Simulation summary

alpha-Zr [P63/mmc], neutral H interstitial, 36-atom cell, from the pure elements
functional: PBEsol
defect formation energy: -0.58 eV

HYO₂ [Pmn2₁]
functional: GW (G0W0@PBE)
calculated band gap: 6.51 eV

In₄TeSe₂S [P3m1], P incorporated on the S sublattice (P_S), 1 in 4
functional: r2SCAN
remark: doubtful: the moment doesn't fit the electron count, so bands are partly filled on this k-mesh
net spin moment of the cell: 0.754 μB
largest spin moment on one atom: 0.108 μB

CuS(0 0 1) slab [Cmcm], 21.1 Å film
functional: PBEsol
density of states within about 0.2 eV of the Fermi level: 0.223 states/eV per atom